formula, system, theory, remark, Bader charge of the reacting F atom at the transition state [e], Bader charge of the reacting C atom at the transition state [e]
fluorinated α-Al2O3(0001) with 10.2 F/nm², "ligand transfer F* + Al(CH3)3 → CH3* + AlF(CH3)2, which hands CH3 to a top Al atom (originally bonded to 2 O and 2 F; already with 2 CH3 in place of as many F), 1.37 nm² cell", r2SCAN+rVV10, the starting surface has a lower form, -0.91, -0.63